Calculated properties

SiH2Cl2 adsorbed on hydroxylated tetragonal SrTiO3(001), SrO-ended, with 3.3 OH that bridge two Sr and 3.3 lattice OH per nm², coverage 0.83 per nm², intact; r2SCAN+rVV10 (remark: partly dissociated, with a bond stretched by over 18%; the real surface's reconstruction is left out; the surface is metastable, as it has a lower form; at best metastable, as a reacted form is lower in r2SCAN+rVV10; a bond of the surface opens); shortest Si-Sr bond length between adsorbate and surface 3.08 Å; shortest Cl-Sr bond length between adsorbate and surface 2.90 Å; shortest H-Sr bond length between adsorbate and surface 2.48 Å; shortest Si-O bond length between adsorbate and surface 1.76 Å; largest Si-Cl bond length change, adsorbed minus free molecule 0.456 Å; largest Si-H bond length change, adsorbed minus free molecule 0.072 Å